DFT results

Within RPBE//rev-vdW-DF2, Mo((CH3)3CN)2Cl2 adsorbed on Mo(110) precovered with 14.3 Zn per nm² (1.75 nm² cell) (remark: the same calculation in rev-vdW-DF2 missed its lab check on clean surfaces; an adsorbed state may be short-lived; it may split as it lands; the clean surface was searched harder than the layer) is found to have an adsorption energy penalty vs. the clean surface (positive = weaker binding) of 3.16 eV.
an unsupported (101) nanosheet comprising 6 cationic layers of orthorhombic Pca21-HfO2 (polar axis c, with 3 H2O taken up on each face and 1 × (H⁺ taken off on the positive face and H⁺ added on the negative face) per 36 Å² cell) was studied in LDA on r2SCAN+rVV10 geometries (remark: not checked against measurements; the bare film is only metastable), where its ΔE per cell for H2O uptake by the bare film (ΔE < 0 is favorable) equals -12.082 eV.
One He atom in a-MgAl2O4 (at one cell's lowest site, centred 2.48 Å from the nearest atom of the undisturbed glass, closest contact He to O 2.54 Å) was studied in PBE0-D3(BJ) on r2SCAN+rVV10 geometries (remark: not checked against measurements; a learned potential made the glass), where its solution energy (relative to the free gas, negative if bound) equals 0.18 eV.
Within r2SCAN, Ta substituting for Al at the (211) twin boundary in θ-CuAl2 (most stable site, one solute atom per 0.74 nm²) is found to have a shortest Ta-Al distance from the solute of 2.66 Å, a shortest Ta-Cu distance from the solute of 2.69 Å, a Bader charge of the tantalum solute of 0.32 e and a Voronoi atomic volume of segregated Ta of 15.7 Å^3.
A pair of substitutional silicon (replacing ruthenium) and interstitial nitrogen atoms in hexagonal ruthenium (P63/mmc, No. 194) (96-site supercell, 3.39 Å apart, sharing 3 host neighbours, N beside 6 Ru) was studied in r2SCAN (remark: not checked against measurements; the interaction reaches far, so further shells and periodic images may matter), where its binding energy of the complex (positive if association is favoured) equals 0.145 eV.
Within r2SCAN+rVV10, a ferroelectric Pca2_1 Hf0.5Zr0.5O2(001) film sandwiched between V(110) electrodes under short-circuit conditions (8 cation planes thick, ordered alloy, bcc V strained to fit the film, abrupt single-domain model, polarization counted from cubic fluorite, polarized from bottom to top, with one O moved from the film's outermost layer into the electrode at the top interface, one per 79 Å², neutral cell, planes counted from the interface that the polarization points away from) (remark: not checked against measurements) is found to have a band shift due to the defect at cation plane 1, relative to EF of 0.00 eV, a band shift due to the defect at cation plane 2, relative to EF of -0.01 eV, a band shift due to the defect at cation plane 3, relative to EF of -0.02 eV, a band shift due to the defect at cation plane 4, relative to EF of -0.02 eV, a band shift due to the defect at cation plane 5, relative to EF of -0.02 eV and a band shift due to the defect at cation plane 6, relative to EF of -0.01 eV.
Within TASK on r2SCAN geometries, cubic SrTiO3 (Pm-3m) with F on 4.17% of the O sites (2.1×10²¹ cm⁻³) (periodic array of neutral dopants, at the undoped r2SCAN lattice, no spin-orbit coupling) (remark: not checked against measurements; forms that distort the whole host were lower) is found to have a free-electron density normalized to the dopant density (n/N_dop) of 1.
Within HSE06, a Mg dopant on a Ge site (Mg(Ge)) in hexagonal germanium dioxide (net spin 0 μB at charge 0 and 1 μB at charge -1, in a metastable form at charge -1) (remark: it has rearranged away from the named sites) is found to have an acceptor ionization energy (0/-) of 5.32 eV and a (0/-) thermodynamic transition level below the conduction band edge of 0.27 eV.
The N–N complex (N(O)–N(O)) in rock-salt magnesium oxide (charge +4, C2v symmetry, atom: the other of the defect's two N, with 1 N and 4 Mg as neighbours) was studied in r2SCAN, where its Einstein wavenumber ν̃_E in the stiffest direction with the remaining atoms held fixed equals 1518 cm^-1, its second-highest vibrational wavenumber from the single-atom partial Hessian (all other atoms frozen) equals 356 cm^-1 and its single-atom vibrational frequency in the softest direction with all other atoms frozen equals 226 cm^-1.
Within HSE06, P at an interstitial site (P(i)) in cubic Al8SbAs7 (F-43m, No. 216) (an ordered alloy, with the pure elements as reservoirs) (remark: a lower state may be missing; not checked against measurements) is found to have an E_form (EF at midgap) of 2.89 eV, a defect charge state q (EF at midgap) of 0.00 e, a formation energy (charge +1, Fermi level at VBM) of 2.07 eV, a formation energy (charge 0, Fermi level at VBM) of 2.89 eV and a formation energy (charge -1, Fermi level at VBM) of 3.77 eV.
The reaction O-BCl2* + H2O → O-BCl(OH)* + HCl (co-reactant's ligand exchange; following O-H* + BCl3 → O-BCl2* + HCl; the grafted B is bonded to one O of the surface) on hydroxylated Al2O3(0001) of the α phase, with 15.3 bridging OH groups per nm² (1.37 nm² cell) was studied in HSE06-D3(BJ)//r2SCAN+rVV10 (remark: r2SCAN+rVV10 missed its lab check on barriers; a lower path may exist), where its Ea (from the adsorbed state) equals 0.47 eV, its E(TS) − E(separated reactants) equals -0.19 eV, its transition-state energy relative to the adsorbed products equals 0.84 eV and its largest energy rise from any state to any later state along the reaction coordinate, including product desorption equals 0.47 eV.
the protonolysis reaction Al(OH)Cl2(g) + H2O(g) → Al(OH)2Cl(g) + HCl(g) was studied in collision-limit rate theory on ωB97M-V//ωB97X-D3(BJ) (remark: this method missed its lab check on rates; no saddle was found, and the real rate may be far lower), where its log10 per-collision reaction probability (upper bound, 100 °C, high-pressure limit) equals -2.8, its log10 per-collision reaction probability (upper bound, 200 °C, high-pressure limit) equals -2.3, its log10 per-collision reaction probability (upper bound, 300 °C, high-pressure limit) equals -2.0 and its log10 per-collision reaction probability (upper bound, 400 °C, high-pressure limit) equals -1.7.